Calculated properties

transition-state theory on optB88-vdW//r²SCAN+rVV10 predicts that the reaction Ru(tmm)(CO)3 → Ru(tmm)(CO)2* + CO (Ru(tmm)(CO)3 = tricarbonyl(trimethylenemethane)ruthenium) at a full inhibitor layer of benzotriazole (bound by benzotriazole + OH* → C6H4N3* + H2O; 2.1 per nm²), less one molecule per cell, on non-crystalline SiO$_2$ with 4.1 surface OH groups per square nanometer (lateral cell area 1.45 nm², under 10 Pa of gas) (remark: not checked against measurements; a lower path may exist; from a constrained structure, not a true saddle; one patch of a glass that a learned potential made; the reference layer relaxed to a lower form; the slab has a lower form; with estimated vibrations) has a lg(k/s⁻¹) for the reaction starting from the adsorbed state, 250 °C of -8.2.
transition-state theory on ωB97M-V//r²SCAN+rVV10 gives the reaction [C2H3O2]* + HfCl4 → Cl* + [C2H3O2]HfCl3 at a full inhibitor layer of acetic acid (bound by AcOH + NH2* → C2H3O2* + NH3; 4.3 per nm²) on amorphous Si$_3$N$_4$ with surface densities of 4.3 NH$_2$ and 4.3 NH per nm² (lateral cell area 1.16 nm², under 10 Pa of gas) (remark: not checked against measurements; its edge-sharing tetrahedra may be unusually reactive; one patch of a glass that a learned potential made; the slab has a lower form; with estimated vibrations) a lg(k/s⁻¹) for the reaction starting from the adsorbed state, 250 °C of -14.6.